Computed values

r2SCAN predicts that barylite (BaBe2Si2O7) (space group Pnma, orthorhombic) has an elastic constant (C44) of 53.9 GPa, an elastic constant (C55) of 69.1 GPa and an elastic constant (C66) of 67.8 GPa.

r2SCAN gives hexagonal Hf2Mn12P7 (space group P-6, hexagonal) an elastic constant (C11) of 221 GPa, an elastic constant (C12) of 35.0 GPa, an elastic constant (C13) of 60.4 GPa, an elastic constant (C33) of 177 GPa and an elastic constant (C44) of 104 GPa.

r2SCAN predicts that tetragonal Sc5Ru4Au (space group P4/mmm, tetragonal) has an elastic constant (C11) of 259 GPa, an elastic constant (C12) of 83.8 GPa, an elastic constant (C13) of 90.8 GPa, an elastic constant (C33) of 239 GPa, an elastic constant (C44) of 46.9 GPa and an elastic constant (C66) of 50.1 GPa.

r2SCAN gives Sc2PdAuGa4 (space group Amm2) an elastic constant (C11) of 161 GPa, an elastic constant (C12) of 97.5 GPa, an elastic constant (C13) of 71.0 GPa, an elastic constant (C22) of 200 GPa, an elastic constant (C23) of 69.3 GPa and an elastic constant (C33) of 212 GPa.

r2SCAN+rVV10 predicts that monoclinic Ga2Se5 (space group C2/m, monoclinic) has an elastic constant (C11) of 30.1 GPa, an elastic constant (C12) of 8.2 GPa, an elastic constant (C13) of 9.8 GPa, an elastic constant (C22) of 101 GPa, an elastic constant (C23) of 18.0 GPa and an elastic constant (C33) of 40.5 GPa.

r2SCAN+rVV10 predicts that C12H16AuNS (space group P-1) has an elastic constant (C45) of -1.6 GPa, an elastic constant (C46) of -0.8 GPa and an elastic constant (C56) of 0.0 GPa.

r2SCAN+U gives monoclinic Ce2Te4O11 (space group C2/c, monoclinic) an elastic constant (C11) of 136 GPa, an elastic constant (C12) of 30.3 GPa, an elastic constant (C13) of 32.8 GPa, an elastic constant (C22) of 89.3 GPa, an elastic constant (C23) of 39.1 GPa and an elastic constant (C33) of 67.4 GPa.

r2SCAN predicts that orthorhombic Y6Rh5Cu (space group Cmmm, orthorhombic) has an elastic constant (C44) of 37.0 GPa, an elastic constant (C55) of 37.2 GPa and an elastic constant (C66) of 30.1 GPa.

r2SCAN predicts that monoclinic MgSeO3·2H2O (space group P21/c, monoclinic) has an elastic constant (C11) of 141 GPa, an elastic constant (C12) of 32.0 GPa, an elastic constant (C13) of 30.6 GPa, an elastic constant (C22) of 77.5 GPa, an elastic constant (C23) of 29.3 GPa and an elastic constant (C33) of 64.7 GPa.

r2SCAN predicts that rhombohedral Cr2GeN (space group R-3m, rhombohedral) has an elastic constant (C11) of 223 GPa, an elastic constant (C12) of 87.0 GPa, an elastic constant (C13) of 86.3 GPa, an elastic constant (C33) of 266 GPa, an elastic constant (C44) of 77.4 GPa and an elastic constant (C14) of 2.0 GPa.

r2SCAN predicts that monoclinic Hf5P6 (space group C2/m, monoclinic) has an elastic constant (C11) of 217 GPa, an elastic constant (C12) of 51.2 GPa, an elastic constant (C13) of 74.7 GPa, an elastic constant (C22) of 217 GPa, an elastic constant (C23) of 72.6 GPa and an elastic constant (C33) of 199 GPa.

r2SCAN predicts that monoclinic BaTiNb2O8 (space group C2/m, monoclinic) has an elastic constant (C44) of 35.3 GPa, an elastic constant (C55) of 26.3 GPa, an elastic constant (C66) of 28.2 GPa, an elastic constant (C15) of -21.3 GPa, an elastic constant (C25) of -7.1 GPa and an elastic constant (C35) of -7.6 GPa.

r2SCAN predicts that orthorhombic Ca2ZnAs2 (space group Cmc21, orthorhombic) has an elastic constant (C44) of 29.6 GPa, an elastic constant (C55) of 41.4 GPa and an elastic constant (C66) of 41.8 GPa.

r2SCAN predicts that orthorhombic Zr4ZnGa3 (space group Pmm2, orthorhombic) has an elastic constant (C11) of 198 GPa, an elastic constant (C12) of 110 GPa, an elastic constant (C13) of 52.3 GPa, an elastic constant (C22) of 153 GPa, an elastic constant (C23) of 72.1 GPa and an elastic constant (C33) of 264 GPa.

r2SCAN predicts that scheelite-type rubidium periodate has an elastic constant (C11) of 35.3 GPa, an elastic constant (C12) of 20.1 GPa, an elastic constant (C13) of 15.3 GPa, an elastic constant (C33) of 33.3 GPa, an elastic constant (C44) of 12.3 GPa and an elastic constant (C66) of 15.8 GPa.

r2SCAN gives monoclinic rubidium diuranate (Rb2U2O7) (space group P21/c, monoclinic) an elastic constant (C11) of 82.7 GPa, an elastic constant (C12) of 40.0 GPa, an elastic constant (C13) of 30.2 GPa, an elastic constant (C22) of 125 GPa, an elastic constant (C23) of 56.2 GPa and an elastic constant (C33) of 171 GPa.